{"formula": "ScAlGe", "sg": "P4/nmm, no. 129", "case": "(1 0 0)-oriented surface, 7.7 Å thin film", "xc": "r²SCAN+SOC", "electron work function [eV]": 3.80}
{"formula": "MoBiF₆", "sg": "R-3, no. 148", "case": "Mo_Bi[0], 32-atom supercell, referenced to the pure elements", "xc": "LDA", "remark": "doubtful: it includes the strain energy of another functional's geometry", "E_f [eV]": 0.76}